Simulation summary

the reaction Si2H6* → SiH3SiH2* + H* on Ni-terminated δ-Ni2Si(100) (axes b < a < c) precovered with 2.9 CH2CHCH2 per nm², 1.05 nm² cell; r2SCAN+rVV10//rev-vdW-DF2 (remark: the same calculation in rev-vdW-DF2 missed its lab check on clean surfaces' barriers; the layer rearranges into a higher form than its reference, and a lower one may exist; an adsorbate has partly split); reverse activation barrier from the separately adsorbed products: 0.26 eV